Calculated properties

(110)-oriented Mg5Pd4Ni surface (P4/mmm), 8.5 Å thin film; DFT-LDA; vacuum work function 3.84 eV